r²SCAN predicts that TaLa3O7 (space group Pnma) has a density of 7.09 g/cm³, an energy above competing phases of -53 meV/atom and a cohesive energy of 7.25 eV/atom.

r2SCAN+rVV10 gives BiTlSe4 (space group P4/nbm) a density of 7.34 g/cm³, an energy above competing phases of 51 meV/atom and a cohesive energy of 2.89 eV/atom.